Computed values

Formula & Case & Functional & Highest vibrational wavenumber in the harmonic approximation [1/cm] \\
\hline
[Cu(C$_2$H$_2$N$_3$)(H$_2$O)] species in an aqueous medium & linear, singlet, ligand bound by 1 ring N; ligand, in any protonation state: 1,2,3-triazole & B3LYP-D4/C-PCM with no outer waters & 3800 \\
aqueous species Mo(NH$_3$)(OH)(H$_2$O)$_4$²⁺ & six-coordinate octahedral, total spin 3/2 & B3LYP-D4/C-PCM with no outer waters & 3808 \\